Task: estimate the r2SCAN result for Hf2ZrSnSi4O16 [P-4m2].
Answer: electron effective mass 0.63 mₑ

Q: What does r2SCAN give for ordered Hf0.2Zr0.8O2 [I4/m, no. 87]?
A: The electron effective mass is 0.87 mₑ.

Q: What does LAK give for TiHfBiLiO6 [R3, no. 146]?
A: The electron effective mass is 0.90 mₑ.

Task: estimate the r2SCAN result for La3YTa2Nb2O16 [C2].
Answer: electron effective mass 2.81 mₑ

Q: What does PBE+D3 give for Al2GaInO6 [R3, no. 146]?
A: The electron effective mass is 0.30 mₑ.

Q: What does r2SCAN give for Al3GaPSb3 [Pm, no. 6]?
A: The electron effective mass is 0.25 mₑ.

Task: estimate the LAK result for AgInGe2O6 [R-3].
Answer: electron effective mass 0.32 mₑ

Task: estimate the optB88-vdW result for a two-dimensional (2D) nanosheet of CdI2-type HfSe2 (2-layer stack).
Answer: electron effective mass 0.34 mₑ

Q: What does r2SCAN+D3(BJ) give for WMoS3Se [Cm] (remark: doubtful)?
A: The electron effective mass is 0.69 mₑ.

Task: estimate the LDA result for Co2MgS4 [Fd-3m, no. 227].
Answer: electron effective mass 0.59 mₑ

Task: estimate the r2SCAN result for NbBaSbO6 [P312, no. 149].
Answer: electron effective mass 0.72 mₑ

Task: estimate the TPSS result for TiCa2GeN4 [I-4, no. 82].
Answer: electron effective mass 1.05 mₑ

Q: What does PBE give for ordered ZnSe0.5Te0.5 [Pmn21, no. 31]?
A: The electron effective mass is 0.09 mₑ.

Q: What does PBE+U give for SnTiPbSrO6 [F-43m, no. 216]?
A: The electron effective mass is 0.43 mₑ.

Q: What does vdW-DF-C09 give for WZnCa2O6 [P21/c, no. 14] (remark: doubtful)?
A: The electron effective mass is 1.36 mₑ.

Q: What does PBE give for Na3OBr [Pm-3m, no. 221]?
A: The electron effective mass is 0.30 mₑ.